{"compound": "LiCdN", "space_group": "P2₁/c", "method": "SevenNet-l3i5+D3(BJ) (machine-learned potential)", "elastic-constant Debye temperature T_D [K]": 277.3}
{"compound": "ordered AlP₀.₅As₀.₅", "space_group": "P3m1", "method": "GGA-PBEsol", "elastic-constant Debye temperature T_D [K]": 434.9}
{"compound": "ordered Sn₀.₅Ge₁.₅SiN₄", "space_group": "Pm", "method": "MACE-MPA-0 (machine-learned potential)", "elastic-constant Debye temperature T_D [K]": 525.8}
{"compound": "ordered In₀.₅Ga₀.₅As", "space_group": "Cm", "method": "GGA-PBE", "remark": "doubtful", "elastic-constant Debye temperature T_D [K]": 268.3}
{"compound": "anatase TiO2", "space_group": "I41/amd", "method": "PET-MAD-S 1.6 (machine-learned potential)", "elastic-constant Debye temperature T_D [K]": 547.3, "lab value": "TiO2 (rutile, P42/mnm): Debye temperature = 752 K (350 to 700 K, calorimetric, average from high-temperature heat capacity, heat capacity Debye fit)"}
{"compound": "GaNi3", "space_group": "Pm-3m", "method": "r2SCAN+rVV10", "elastic-constant Debye temperature T_D [K]": 470.1}
{"compound": "aluminium nitride (AlN)", "method": "LDA", "elastic-constant Debye temperature T_D [K]": 928.1, "lab value": "Debye temperature = 988 K (300 K)"}
{"compound": "Ga6As5Sb", "space_group": "Cm", "method": "PET-OMat-S (machine-learned potential)", "elastic-constant Debye temperature T_D [K]": 296.9}
{"compound": "ordered In₀.₅Al₀.₅Sb", "space_group": "P3m1", "method": "r2SCAN+D3(BJ)", "elastic-constant Debye temperature T_D [K]": 241.5}
{"compound": "Ca3PbF8", "space_group": "P4/mmm", "method": "GGA-PBE", "elastic-constant Debye temperature T_D [K]": 364.4}
{"compound": "LuScSi₂O₇", "space_group": "C2/c", "system": "C2 order with 33% unlike pairs", "method": "SevenNet-0 (machine-learned potential)", "elastic-constant Debye temperature T_D [K]": 530.5}
{"compound": "ordered Ga₀.₂Sc₀.₈N", "space_group": "R3̄m", "method": "GGA-PBE", "elastic-constant Debye temperature T_D [K]": 742.8}